Calculated properties

When Cr1 Ni1 Pd2 (I$\bar{4}$m2) is calculated with PBEsol, the calculated band gap is 0.00 eV.

We ran mTASK on Cu2 Ni1 Ta1 Ti1 (P4/nmm) (-3.6% biaxial strain parallel to (110), zero out-of-plane strain) and found that its calculated band gap is 0.00 eV.

We ran HSE06 on Mn3 Si1 Te4 (I$\bar{4}$2m) (remark: not the ground state) and found that its calculated band gap is 0.00 eV.

When Co2 Ge1 Ni1 (P4/mmm) is calculated with HSEsol, the calculated band gap is 0.00 eV.

When Cd6 S3 Se4 Sn1 (Cm) (+2% (001) biaxial strain) is calculated with LDA, the calculated band gap is 0.00 eV.

We ran optB88-vdW on Al4 Pt2 Ti1 W1 (Pmm2) and found that its calculated band gap is 0.00 eV.

When Cr2 W5 (C2/m) (-1.2% (010) biaxial strain) is calculated with PBEsol, the calculated band gap is 0.00 eV.

We ran GW (G0W0 from r2SCAN) on Cl1 Ga1 H4 Na2 O4 (P4/nmm) and found that its calculated band gap is 7.33 eV.